Calculations on acetylacetone (enol) adsorbed on clean Mo(110) surface (1.12 nm² cell) with r2SCAN+rVV10 yield a shortest distance from the molecule's O to the surface's Mo of 2.04 Å, a shortest distance from the molecule's C to the surface's Mo of 2.22 Å, an elongation of the molecule's most stretched C-O bond on adsorption of 10 % and a net Bader charge of the adsorbed molecule of -1.25 e.